Calculated properties

- monoclinic hafnium(IV) oxide, Irᵢ defect, net spin 1 μB at charge +4 and 0 μB at charge +3: HSE06 (remark: an unsure charge correction) mass-weighted structural difference ΔQ = (Σ m_i ΔR_i²)^½ between charge states +4 and +3 1.84 amu^½ Å, maximum atomic displacement between charge states +4 and +3 0.07 Å
- β-trisilicon tetranitride, Pb_Si defect, net spin 1 μB at charge -1 and 0 μB at charge -2: HSE06 (remark: one charge is never the lowest (negative U); it has rearranged away from the named sites) mass-weighted structural difference ΔQ = (Σ m_i ΔR_i²)^½ between charge states -1 and -2 26.56 amu^½ Å, maximum atomic displacement between charge states -1 and -2 1.78 Å
- diamond cubic Si [Fd-3m], Rh on Si's site, net spin 1 μB at charge 0 and 0 μB at charge -1: HSE06 mass-weighted structural difference ΔQ = (Σ m_i ΔR_i²)^½ between charge states 0 and -1 2.36 amu^½ Å, maximum atomic displacement between charge states 0 and -1 0.15 Å
- α-quartz silicon(IV) oxide [P3₂21], Sc_Si defect, net spin 2 μB at charge +1 and 1 μB at charge 0, in a metastable form at charge +1: r2SCAN (remark: the same atoms are lower as another defect; one charge would lose its carrier to a band) mass-weighted structural difference ΔQ = (Σ m_i ΔR_i²)^½ between charge states +1 and 0 1.06 amu^½ Å, maximum atomic displacement between charge states +1 and 0 0.06 Å
- monoclinic indium gallium zinc oxide (InGaZnO₄) [P2/m], V_Ga defect, with its cations ordered, net spin 0 μB at charge -1 and 1 μB at charge -2, in a metastable form at charge -1: r2SCAN (remark: one charge is never the lowest (negative U); the same atoms are lower as another defect; a lower electronic state was found; less sure for a partly filled level) mass-weighted structural difference ΔQ = (Σ m_i ΔR_i²)^½ between charge states -1 and -2 0.80 amu^½ Å, maximum atomic displacement between charge states -1 and -2 0.04 Å
- 4H-carborundum, Cl_C defect, on the hexagonal site of C, net spin 0 μB at charge +1 and 1 μB at charge 0: HISS (remark: the spin is unsure) mass-weighted structural difference ΔQ = (Σ m_i ΔR_i²)^½ between charge states +1 and 0 1.54 amu^½ Å, maximum atomic displacement between charge states +1 and 0 0.27 Å
- gallium mononitride (GaN), Wᵢ defect, net spin 1 μB at charge +5 and 0 μB at charge +4: HISS (remark: an unsure charge correction) mass-weighted structural difference ΔQ = (Σ m_i ΔR_i²)^½ between charge states +5 and +4 1.80 amu^½ Å, maximum atomic displacement between charge states +5 and +4 0.11 Å
- zinc blende SiGe [F4̄3m], Ni_Si defect, an ordered alloy, net spin 1 μB at charge +1 and 2 μB at charge 0: HSE06 (remark: the same atoms are lower as another defect; the spin is unsure) mass-weighted structural difference ΔQ = (Σ m_i ΔR_i²)^½ between charge states +1 and 0 1.73 amu^½ Å, maximum atomic displacement between charge states +1 and 0 0.07 Å